Computed values

According to DFT (r2SCAN), CaHfPd2 (P4/mmm) has a density of states at the Fermi level with spin-orbit coupling of 0.57 per eV per atom.
At the DFT (r2SCAN) level, Ag4BaSb2 (P4_2/mnm) shows a density of states at the Fermi level with spin-orbit coupling of 0.23 per eV per atom.
According to DFT (r2SCAN), Ti4NiSb2 (I4/mcm) has a density of states at the Fermi level with spin-orbit coupling of 0.51 per eV per atom.
According to DFT (r2SCAN), SnRuY (Pnma) has a density of states at the Fermi level with spin-orbit coupling of 0.62 per eV per atom.
According to DFT (r2SCAN), Sn2Pd8Hf (C2/m) has a density of states at the Fermi level with spin-orbit coupling of 0.45 per eV per atom.
At the r2SCAN+rVV10 level, AgLuKTe3 (P2_1/m) shows a density of states at the Fermi level with spin-orbit coupling of 0.34 per eV per atom.
According to DFT (r2SCAN), Pu2H5 (I4_1/amd) has a density of states at the Fermi level with spin-orbit coupling of 0.48 per eV per atom.
According to DFT (r2SCAN), GaTaNi2 (P6_3/mmc) has a density of states at the Fermi level with spin-orbit coupling of 0.59 per eV per atom.
At the DFT (r2SCAN) level, InIr2RhMg2Y3 (Amm2) shows a density of states at the Fermi level with spin-orbit coupling of 0.60 per eV per atom.
At the DFT (r2SCAN) level, CuCo2Hf3 (P4/mmm) shows a density of states at the Fermi level with spin-orbit coupling of 0.50 per eV per atom and an atomization energy per atom with SOC of 5.51 eV/atom.
At the r2SCAN+rVV10 level, La7SbBr12 (R-3) shows a density of states at the Fermi level with spin-orbit coupling of 0.37 per eV per atom.
At the DFT (r2SCAN) level, Au4Pd3Zr (Immm) shows a density of states at the Fermi level with spin-orbit coupling of 0.30 per eV per atom.
At the r2SCAN+rVV10 level, Bi3GaBa2 (Pmm2) shows a density of states at the Fermi level with spin-orbit coupling of 0.54 per eV per atom.
At the DFT (r2SCAN) level, PuPdTlS3 (Cmcm) shows a density of states at the Fermi level with spin-orbit coupling of 0.28 per eV per atom.
According to r2SCAN+rVV10, TaMoSe4 (P-6m2) has a density of states at the Fermi level with spin-orbit coupling of 0.29 per eV per atom.
According to DFT (r2SCAN), Cr8La21C12Sb7 (Fm-3m) has a density of states at the Fermi level with spin-orbit coupling of 0.63 per eV per atom.